Simulation summary

Within HSE, a (0 1 0)-oriented surface of cadmium zinc telluride Cd2ZnTe3 (space group Cc) (6.7 Å slab) is found to have an ionization energy of 5.78 eV. Within PBEsol+DMFT, a (0001)-oriented surface of intermetallic RhNi3 (space group P63/mmc) (8.2 Å slab) is found to have a largest lasting moment of a d shell in the paramagnet of 0.471 μB, a largest instantaneous moment of a d shell of 1.239 μB and a mass enhancement of the quasiparticles of 2.161. A (010) surface slab of bismuth antimonide Bi5Sb7 (thickness ≈ 13 Å, indexed as {11-20} in the underlying hexagonal cell, Sn substituted for the outermost Sb) was studied in r²SCAN, where its density of states within about 0.2 eV of the Fermi level equals 0.346 states/eV per atom. Within GAM, Zn substituting for Ni (site 1 of 5) in Fe5Pt4Ni7 (space group Pmmm) (7.14% Zn) is found to have a density of states within about 0.4 eV of the Fermi level of 0.801 states/eV per atom, a spin polarisation near the Fermi level of -65.19 %, a net spin moment of the cell of 43.06 μB and a largest spin moment on one atom of 3.191 μB. Within HSE, In3GaPAs3 (space group P3m1) is found to have a volume of 26.4 Å³/atom. The (110) surface of Pd2Au2Cu (space group C2/m) (3.5 Å film) was studied in GGA-PBEsol, where its work function equals 4.61 eV. Within r2SCAN+SOC, the point defect In_Sb in calcium palladium antimonide Ca2Pd6Sb3 (space group P31m) (site fraction 1/9) is found to have a density of states within about 0.4 eV of the Fermi level of 0.393 states/eV per atom. A (1 0 0)-oriented surface of intermetallic Pd6CuZn2 (space group Fmmm) (8.0 Å slab) was studied in vdW-DF-cx (remark: doubtful), where its density of states within about 0.2 eV of the Fermi level equals 0.596 states/eV per atom. Within mBEEF, a (1 1 0)-oriented surface of intermetallic NbRu2Fe (space group P4/mmm) (11.0 Å slab) is found to have a density of states within about 0.2 eV of the Fermi level of 0.662 states/eV per atom, a spin polarisation near the Fermi level of -8.65 % and a largest spin moment on one atom of 3.358 μB. The point defect Co_Pt (next to 8 Cu and 4 Pt) in intermetallic Pt5PdCu6 (space group P2/m) (site fraction 1/10) was studied in GAM, where its density of states within about 0.4 eV of the Fermi level equals 0.869 states/eV per atom, its spin polarisation near the Fermi level equals -23.40 %, its net spin moment of the cell equals 2.704 μB and its largest spin moment on one atom equals 2.072 μB. Within HISS, triclinic CuWO4 (space group P-1) (remark: not the ground state) is found to have a theoretical band gap of 3.91 eV. In experiments on it, the band gap is 2.25 eV. the zirconium titanium nickel germanide Zr3TiNi4Ge4 (space group P-43m) was studied in GGA-PBEsol, where its hole mass (harmonic mean over directions) equals 0.658 m_e, its shear modulus (Hill average) equals 86.91 GPa, its Young's modulus (Hill average) equals 219.3 GPa, its highest zone-centre vibration of the computed cell equals 271.8 cm⁻¹, its energy of mixing from TiNiGe and ZrNiGe in the F-43m structure equals 13.38 meV/atom and its Poisson's ratio (Hill average) equals 0.262. Within SevenNet-l3i5 (machine-learned potential), a neutral Se-on-Te antisite (site 2 of 3) in Cd6S2SeTe3 (space group P3m1) (36-atom cell, from the pure elements) is found to have a defect formation energy of -0.39 eV. Within r²SCAN, the neutral point defect V_Al (14-fold site) in intermetallic Ru3CoNi2Al6 (space group I4/mmm) (cell size N_atoms = 24) is found to have a mean outward shift of the defect site's first shell of neighbours of -0.028 Å and a largest shift of a host atom of 0.097 Å. A neutral Si vacancy (next to 2 Ir and 6 Ru) in Ru7IrSi8 (space group Fmmm) (32-atom cell) was studied in HSE (remark: doubtful), where its density of states within about 0.4 eV of the Fermi level equals 0.138 states/eV per atom. Within vdW-DF-cx, the point defect Mg_Si in silica (space group P6322) (site fraction 1/12) is found to have a net spin moment of the cell of 2 μB and a largest spin moment on one atom of 0.381 μB. Within PET-OMat-S (machine-learned potential), the rubidium magnesium iron hydride Rb2MgFeH6 (space group P-3m1) is found to have a volume of 15.6 Å³/atom. The point defect Zr_Ta (site 2 of 4) in Ta4Nb4AsP7 (space group Cm) (site fraction 1/8) was studied in GGA-PBEsol, where its density of states within about 0.4 eV of the Fermi level equals 0.333 states/eV per atom. A (1 0 0)-oriented surface of intermetallic NbCo5 (space group Cmmm) (7.1 Å slab) was studied in HSE (remark: doubtful: it includes the strain energy of another functional's geometry), where its surface energy equals 1.68 J/m2. A (1 0 0)-oriented surface of hafnium tantalum germanide HfTaGe (space group P4/nmm) (9.5 Å slab) was studied in HISS+SOC, where its density of states within about 0.2 eV of the Fermi level equals 0.589 states/eV per atom. Within rVV10, the point defect As_C (next to 3 H) in H6NC2OCl (space group P21/m) (site fraction 1/8) is found to have a net spin moment of the cell of 1 μB and a largest spin moment on one atom of 0.195 μB. Within HSE, GaAl4N2As3 (space group R3m) is found to have a density of states within about 0.2 eV of the Fermi level of 0.039 states/eV per atom. Within HSE, intermetallic TaPd2Au (space group Fmmm) is found to have a density of states within about 0.4 eV of the Fermi level of 0.468 states/eV per atom, a shear modulus (Hill average) of 75.62 GPa, a Young's modulus (Hill average) of 203.8 GPa, a Poisson's ratio (Hill average) of 0.347, a longitudinal speed of sound in a polycrystal of 4.552 km/s and a transverse speed of sound in a polycrystal of 2.202 km/s. A (11-20)-oriented surface of LaCoPoO6 (space group P312) (10.4 Å slab) was studied in HSE, where its theoretical band gap equals 1.33 eV.